The V_{Al}–V_{O} center in theta-Al₂O₃ (charge 0, spin 1/2, on the Al site with 4 O at a mean 1.77 Å and the O site with 3 Al at a mean 1.83 Å, about Cs symmetry, nucleus: Al with 4 O at 1.73 to 1.80 Å, 3.21 Å from the atom with the most spin) was studied in r²SCAN on HSE06 geometries (remark: the isotropic part lacks core polarization), where its ²⁷Al Fermi contact coupling A_iso equals -0.45 MHz and its b(²⁷Al) = (A_∥ − A_iso)/2 equals 0.56 MHz. C_{N} in AlN (aluminum nitride) (charge +2, spin 1/2, about Cs symmetry, nucleus: Al with 4 N at 1.88 to 1.91 Å, 4.96 Å from the atom with the most spin, mean of 2 alike) was studied in HSE06 (remark: this charge is never the stable one; the ground state is unsure; the isotropic part lacks core polarization), where its ²⁷Al Fermi contact coupling A_iso equals 6.33 MHz and its b(²⁷Al) = (A_∥ − A_iso)/2 equals 1.21 MHz.